First-principles data

LiZnInP2 (P-4m2, #115) / HSE / calculated energy band gap: 1.7 eV
Lu4Zr3O12 (P-1, #2), (1-20) slab / r²SCAN+rVV10 / surface energy: 1.3 J/m^2
Rb2BaSnTe4 (P21/c, #14) / r²SCAN+rVV10 / D_calc: 4.66 g/cm^3 / decomposition energy ΔEd (compound minus competing phases): 7 meV per atom / cohesive energy: 3.33 eV/atom
Cs4CdGa12Sb6P4 (Cm, #8) / r²SCAN / lattice thermal conductivity along the most conductive direction at 300 K (BTE, r2SCAN): 3.61 W m-1 K-1
AgMgBeAlTe4 (I-4) / r²SCAN+rVV10 / D_calc: 4.90 g/cm^3 / decomposition energy ΔEd (compound minus competing phases): 18 meV per atom / cohesive energy: 3.38 eV/atom
Cu2CdSiSe4 (I-42m, #121) / r²SCAN / formation energy: -0.5 eV/atom
NaYSnTe3 (Imm2, #44), temperature: 300 / Boltzmann equation in PET-MAD, on a structure that the potential relaxed and DFT didn't / relative weight of the Wigner coherence term in κ_lat at 300 K (BTE with an ML interatomic potential): 11.67 % / 4-phonon scattering normalised by total scattering for heat-transporting modes at 300 K (phonon Boltzmann equation, MLFF): 17.2 % / MFP below which phonons contribute 50% of κ_lat at 300 K (ML potential, BTE): 7.4 nm / κL along a at 300 K (MLIP, BTE): 1.02 W m-1 K-1 / bb component of the lattice thermal conductivity tensor at 300 K (BTE with MLIP force constants): 2.29 W m-1 K-1 / c-axis lattice thermal conductivity at 300 K from the Boltzmann transport equation with a machine-learned potential: 0.68 W m-1 K-1
TaNbAs2 (Imm2, #44) / r²SCAN+rVV10 / net spin moment: 0.0 μ_B/atom
alpha-SnSe (Pnma, #62), temperature: 600, bands: hse06, carriers: electrons, doping: 19 / AMSET without the carriers' screening of phonons (r²SCAN's bands fitted to HSE06's, with spin-orbit coupling) / electron mobility at 600 K (AMSET): 191 cm² V⁻¹ s⁻¹ / μe (AMSET, 600 K, second-best axis): 187 cm² V⁻¹ s⁻¹ / Fröhlich scattering fraction for electrons in the impurity-free crystal at 600 K: 98 % / inverse electron lifetime due to polar phonons in the impurity-free crystal at 600 K: 54.0 per ps / AMSET carrier mobility at an n-type doping level of 10¹⁹ cm⁻³ and T = 600 K: 167 cm² V⁻¹ s⁻¹ / electrical conductivity σ calculated with AMSET for 10¹⁹ cm⁻³ electron doping at 600 K: 267 S/cm
Li4TeO5 (I4/m, #87) / TASK / excess of the minimum direct energy gap over Eg (DFT, TASK functional): 0.40 eV
Mg3VS4 (P63/mmc, #194) / r²SCAN+rVV10 / shear modulus G: 55 GPa / Young modulus: 136 GPa
Mg3VO4 (R-3m, #166) / r²SCAN+U / formation energy: -2.8 eV/atom
BaLa2Au2ZnSb4 (I-42d, #122) / r²SCAN+rVV10 / shear modulus G: 34 GPa / Young modulus: 87 GPa
YGa2 (P6/mmm) / r²SCAN / D_calc: 6.07 g/cm^3 / decomposition energy ΔEd (compound minus competing phases): -63 meV per atom / cohesive energy: 4.04 eV/atom / N(EF): 0.36 per eV per atom
CsAu2Cd2 (I4/mmm, #139), (110) slab / r²SCAN+rVV10 / surface energy: 0.6 J/m^2
Ga4Zr3O12 (C2/m, #12), temperature: 300 / r²SCAN / c-axis lattice thermal conductivity at 300 K from the Boltzmann transport equation with r2SCAN: 4.52 W m-1 K-1